crystal, symmetry, case, method, remark, result
Zn2PtO4, Imma, Imma order with 46% unlike pairs, LDA, -, cell volume per atom 11 Å³ per atom
KAlSiO₄, I4̄, -1% isotropic strain within the (001) plane, PBEsol, -, electron band mass 0.50 m_0
BaMg6Ag2Au2, Amm2, -, r²SCAN, -, cell volume per atom 22 Å³ per atom
ScOs₂Ge₂, I4/mmm, -, MACE-MPA-0 (machine-learned potential), without LO-TO splitting, maximum zone-center phonon frequency (no LO-TO splitting) 291 cm⁻¹
MoCo₂Ni, I4/mmm, -, MACE-MPA-0 (machine-learned potential), -, lowest zone-centre optic mode frequency (negative when imaginary) 163.0 cm⁻¹
Zr₂Ti₂IrCu, P4/mmm, -, r²SCAN, -, cell length a 3.112 Å; length of lattice vector c 10.70 Å; mass per unit volume 8.556 g cm⁻³; mean NN distance 2.775 Å
RbGeO, I4/mmm, -, HSE06, doubtful: it includes the strain energy of another functional's geometry, E_form -0.8 eV atom⁻¹
Cr₄PtPd₂Ni₃, P4mm, -, LDA, not the ground state; doubtful, magnetic moment per atom 0.0 Bohr magnetons per atom